Calculated properties

| Compound | Symmetry | Theory | Result |
|---|---|---|---|
| AlSiS | R-3m | r2SCAN+rVV10 | net magnetization 0.00 Bohr magnetons per atom |
| ilmenite-type LiNbO$_3$ | - | full matrix elements in PBEsol, on HSE06's bands | hole mobility calculated with full matrix elements 9 cm2/V·s |
| Ca$_5$Sn$_2$ | #66 | Meep, on r2SCAN | extinction ratio of the wire-grid polariser at a wavelength of 193 nm 6.1 dB |
| RhSbSe | #198 | PBEsol, with HSE06's band energies | magnitude of the Seebeck coefficient at a hole concentration of 10¹⁸ cm⁻³ in that model 460 uV/K; hole density-of-states effective mass (HSE06 bands) 1.24 m0 |
| ZrMoMn | #74 | r2SCAN | density ρ 7.90 g cm⁻³; E$_{hull}$ (compound itself excluded from the hull) 43 meV/atom; cohesive energy (E$_{coh}$) 4.95 eV atom⁻¹; total density of states (TDOS) at E$_F$ 0.69 per eV per atom |
| TiNbO$_4$ | #65 | PBEsol | ΔH$_f$ -2.86 eV atom⁻¹ |
| ordered ZnTe$_{0.2}$Se$_{0.8}$ | #82 | r2SCANh | total (electronic + ionic) dielectric constant 9.4 |
| La$_3$BiTe$_2$ | #65 | r2SCAN | net magnetization 0.00 Bohr magnetons per atom |